Within r²SCAN, Ba3Mg2As2F4 in I4/mmm, No. 139 is found to have a formation energy from the elements of -2.83 eV per atom. Within HSE, BeB2S4 in I-4 (temperature: 300) is found to have a lattice thermal conductivity along the c axis at 300 K (BTE, HSE06) of 77.14 W/(m K).